| crystal | system | method | remark | result |
|---|---|---|---|---|
| bare Ru(0001) | surface Ru atom (bonded to 9 Ru, and to N of the adsorbate; 0.1 Å above the adsorbate-free surface's top heavy atom) beside reacted SiH2(NMe2)2 (split into C4H13N2Si (on Ru) and H (on Ru)), coverage 0.99 per nm² | RPBE ΔSCF on r²SCAN+rVV10 geometries | its lab check passed, but had no case like this; other products may be lower | binding energy of the Ru 3d5/2 photoemission line (zero at the Fermi level, calibrated using one measured line) 279.85 eV; ΔEB(Ru 3d5/2) relative to the substrate line -0.15 eV |
| bare RuAl(110) | surface Ru atom (bonded to 6 Al and 4 Ru, and to C of the adsorbate; level with the adsorbate-free surface's top heavy atom) beside intact adsorbed COS, coverage 1.00 per nm² | PBEsol ΔSCF on r²SCAN+rVV10 geometries | its lab check passed, but had no case like this; its calibration, in a metal, may not carry over; at best metastable, as a reacted form is lower | binding energy of the Ru 3d5/2 photoemission line (zero at the Fermi level, calibrated using one measured line) 278.90 eV |